DFT results

clean TiN(100), reaction MoO2Cl2 → MoO2Cl* + Cl* at a full inhibitor layer of acetylacetone (enol) (bound by Hacac → C5H7O2* + ½ H2; 3.4 per nm²), less one molecule per cell,, 1.78 nm² cell by r2SCAN+rVV10 (remark: its electronic state is in doubt) -> Bader partial charge on the reacting Ti atom in the transition-state structure 1.75 e, Bader partial charge on the reacting Mo atom in the transition-state structure 1.67 e, Bader partial charge on the reacting Cl atom in the transition-state structure -0.66 e